Crystal, Space group, System, Method, Remark, Result
SnSi5C2Ge4, P1, "neutral silicon-site vacancy (V_Si) (site 4 of 5), 24-atom cell", r²SCAN, -, N(E) within ~0.4 eV of E_F 0.128 states/eV per atom
4H hexagonal perovskite BaCrO3, -, -, GGA-PBEsol, not the ground state, N(E) within ~0.4 eV of E_F 0.441 states/eV per atom; spin polarization near the Fermi level 88.67 %; largest local magnetic moment (spin contribution) 1.677 μ_B